When the HfSi₂O₆ (110) surface (C2/c) is calculated with DFT (r2SCAN), the E_vac − E_VBM is 7.2 eV. We ran DFT (r2SCAN) on Sr4La5C18 (P4/mmm) and found that its bulk modulus B0 is 76 GPa. We ran r2SCAN, for the best-conducting or the mean polarisation on Nd₄TaN₅ (C2/m) and found that its lowest plasmon energy (best-conducting or mean polarization) is 1.93 eV. We ran DFT (r2SCAN) on Al4Si3O12 (I-42d) (temperature: 300) and found that its LTC in the direction of easiest heat flow at room temperature from the phonon Boltzmann equation at the r2SCAN level is 24.18 W/m-K, its direction-averaged phonon thermal conductivity of the isotopically pure crystal at room temperature from the Boltzmann transport equation with r2SCAN is 21.64 W/m-K, its 4-phonon to total scattering rate ratio for heat-carrying modes (phonon BTE, r2SCAN, 300 K) is 1.5 %, its MFP below which phonons contribute 50% of κ_lat at room temperature (r²SCAN, BTE) is 89.3 nm, its lattice thermal conductivity κa at room temperature from r2SCAN BTE calculations is 24.18 W/m-K and its lattice thermal conductivity along the b axis at room temperature (BTE, r2SCAN) is 24.18 W/m-K. We ran DFT (r2SCAN) on Ag3Ge15O26 (Pm) (wavelength: 555, thickness: 200) and found that its minimum plasma energy over polarizations is 0.76 eV, its middle principal plasma frequency normalised by the highest is 0.73, its power reflection coefficient at 555 nm is 18 %, its localized surface plasmon resonance quality factor −ε1/ε2 at 555 nm is 0.00, its CIE L* is 51 and its a* (CIE 1976 L*a*b*) is 6. When the Zr₇NbMo (12-32) surface (R3) is calculated with DFT (r2SCAN), the γ_surf is 1.8 J/m^2. We ran DFT (r2SCAN) on Sr₃Ni₂(CN₂)N₂ (P-4m2) and found that its volume per atom is 16 Å^3/atom. When α-NaAlO₂ (R-3m) is calculated with DFT (r2SCAN), the bulk modulus B0 is 150 GPa. When Ba3Be4Si4B4O21 (Pmn21) is calculated with r2SCAN, of the electrons alone, at long wavelengths, the real part of the refractive index is 1.721 and the refractive index anisotropy (Δn) is 0.011. When Ti6Si2C (P-62m) is calculated with DFT-PBEsol, the ρ(300 K) is 19 μΩ·cm. When TaNbMo₂C₂N₂ (Pmm2) is calculated with DFT (r2SCAN), the volume per atom is 11 Å^3/atom. When Y₂Ir₃Cu (P6₃/mmc) is calculated with r2SCAN, with independent particles, the k_film(193 nm) is 1.99, the optical constant n of the film at a wavelength of 193 nm is 1.61 and the thickness for OD 3 at 193 nm is 54 nm.